ordered Ta<sub>0.5</sub>Nb<sub>0.5</sub>C(010) surface (R-3m, #166), 7.9 Å thin film by PBEsol -> average DOS within approximately ±0.2 eV of the Fermi level 0.487 states/eV per atom
TaMoS<sub>2</sub>Te<sub>2</sub> (Cm, #8), two-dimensional crystal, 1L by PBE+D3(BJ) -> average DOS within approximately ±0.2 eV of the Fermi level 0.652 states/eV per atom
L10 FePt (P4/mmm), (110) surface, 7.6 Å film by PBE -> average DOS within approximately ±0.2 eV of the Fermi level 1.092 states/eV per atom, largest on-site spin moment 3.006 μ_B
orthorhombic cobalt monophosphide(100) surface, 12.5 Å thin film by MS2 -> average DOS within approximately ±0.2 eV of the Fermi level 0.431 states/eV per atom
LiAg, thin film exposing the (001) face, thickness ~9 Å, Cd replacing the outermost Ag atoms by PBE (remark: doubtful) -> average DOS within approximately ±0.2 eV of the Fermi level 0.504 states/eV per atom
Al<sub>2</sub>Cu(0001) surface (P-3m1, #164), 6.2 Å thin film by optB88-vdW (remark: doubtful) -> average DOS within approximately ±0.2 eV of the Fermi level 0.406 states/eV per atom
HfSnSe<sub>4</sub> (P2/m, #10) by LDA -> average DOS within approximately ±0.2 eV of the Fermi level 0.244 states/eV per atom
InGaSb2 (Cm) by r2SCAN -> average DOS within approximately ±0.2 eV of the Fermi level 0.380 states/eV per atom, average v<sub>F</sub> 9.166 10⁵ m/s
tetragonal WSi2 (I4/mmm), (001) surface, 3.9 Å film by rev-vdW-DF2 -> average DOS within approximately ±0.2 eV of the Fermi level 1.049 states/eV per atom
SrCu<sub>2</sub>O<sub>3</sub>(100) surface (Pmmn, #59), 3.9 Å thin film by PBEsol (remark: doubtful) -> average DOS within approximately ±0.2 eV of the Fermi level 0.470 states/eV per atom
CaF2-type nickel disilicide(111) surface, 15.6 Å thin film by LDA -> average DOS within approximately ±0.2 eV of the Fermi level 0.328 states/eV per atom
Sr<sub>2</sub>Pb<sub>3</sub> (P4/mbm, #127) by r2SCAN+D3(BJ) -> average DOS within approximately ±0.2 eV of the Fermi level 0.543 states/eV per atom
B2 nickel monoaluminide(110) surface (Pm-3m, #221), 4.1 Å thin film by PBEsol -> average DOS within approximately ±0.2 eV of the Fermi level 0.739 states/eV per atom
disilicon carbide(001) surface (Fd-3m, #227), 6.1 Å thin film by PBEsol -> average DOS within approximately ±0.2 eV of the Fermi level 0.361 states/eV per atom
CsCl-type cobalt monosilicide (Pm-3m, #221) by LDA -> average DOS within approximately ±0.2 eV of the Fermi level 0.995 states/eV per atom, average v<sub>F</sub> 2.554 10⁵ m/s, near-E<sub>F</sub> spin polarization -36.18 %, largest on-site spin moment 0.289 μ_B
Co<sub>2</sub>NiSi<sub>6</sub>(001) surface (Immm, #71), 11.2 Å thin film by LDA -> average DOS within approximately ±0.2 eV of the Fermi level 0.444 states/eV per atom
ordered GaSb<sub>0.5</sub>As<sub>0.5</sub> (P4mm, #99), two-dimensional crystal, 2-layer-thick film by LDA (remark: doubtful) -> average DOS within approximately ±0.2 eV of the Fermi level 0.186 states/eV per atom
rutile vanadium(IV) oxide(001) surface, 4.2 Å thin film by LDA -> average DOS within approximately ±0.2 eV of the Fermi level 0.395 states/eV per atom, near-E<sub>F</sub> spin polarization 92.02 %, largest on-site spin moment 0.725 μ_B
BaMn<sub>2</sub>P<sub>2</sub>(101) surface (I4/mmm, #139), 7.2 Å thin film by PBEsol -> average DOS within approximately ±0.2 eV of the Fermi level 0.786 states/eV per atom, near-E<sub>F</sub> spin polarization -51.77 %, largest on-site spin moment 2.551 μ_B
InAl6, (100) film, about 14 Å thick ({221} on the underlying cubic axes), with Zn for the outermost Al by LDA -> average DOS within approximately ±0.2 eV of the Fermi level 0.403 states/eV per atom
monoclinic tantalum(IV) telluride (C2/m, #12), two-dimensional crystal, 2-layer-thick film by r2SCAN+D3(BJ) (remark: doubtful) -> average DOS within approximately ±0.2 eV of the Fermi level 0.312 states/eV per atom
rock-salt HfC (Fm-3m), (001) surface, 11.6 Å film by PBE -> average DOS within approximately ±0.2 eV of the Fermi level 0.141 states/eV per atom
PdNi(001) surface (C2/m, #12), 17.3 Å thin film by r2SCAN -> average DOS within approximately ±0.2 eV of the Fermi level 0.969 states/eV per atom, near-E<sub>F</sub> spin polarization -73.20 %, largest on-site spin moment 1.019 μ_B
TiAu<sub>2</sub>(100) surface (I4/mmm, #139), 6.8 Å thin film by PBEsol -> average DOS within approximately ±0.2 eV of the Fermi level 0.994 states/eV per atom, near-E<sub>F</sub> spin polarization 45.30 %, largest on-site spin moment 0.956 μ_B
LaGa<sub>2</sub> (Imma, #74) by PBEsol -> average DOS within approximately ±0.2 eV of the Fermi level 0.595 states/eV per atom
L12 Ni<sub>3</sub>Mn (Pm-3m, #221) by PW91 -> average DOS within approximately ±0.2 eV of the Fermi level 0.956 states/eV per atom, near-E<sub>F</sub> spin polarization 5.92 %, largest on-site spin moment 3.220 μ_B; vs measured: ordered moment 3.2 μB (for Mn, ordered alloy)
Ta<sub>2</sub>NbSi<sub>6</sub>(001) surface (C222, #21), 13.1 Å thin film by r2SCAN -> average DOS within approximately ±0.2 eV of the Fermi level 0.609 states/eV per atom
WC-type NbN (P-6m2), (11-20) surface, 11.7 Å film by PBEsol -> average DOS within approximately ±0.2 eV of the Fermi level 0.406 states/eV per atom
copper monoxide(101) surface (P4<sub>2</sub>/mmc, #131), 7.7 Å thin film by rev-vdW-DF2 -> average DOS within approximately ±0.2 eV of the Fermi level 0.693 states/eV per atom
TaMoN2 (P3m1), (11-20) surface, 6.1 Å film by r2SCAN -> average DOS within approximately ±0.2 eV of the Fermi level 0.367 states/eV per atom
AlRu, thin film exposing the (110) face, thickness ~8 Å, Zr replacing the outermost Al atoms by PW91 -> average DOS within approximately ±0.2 eV of the Fermi level 0.726 states/eV per atom
tantalum(IV) selenide (P6<sub>3</sub>/mmc, #194) by optB88-vdW -> average DOS within approximately ±0.2 eV of the Fermi level 0.832 states/eV per atom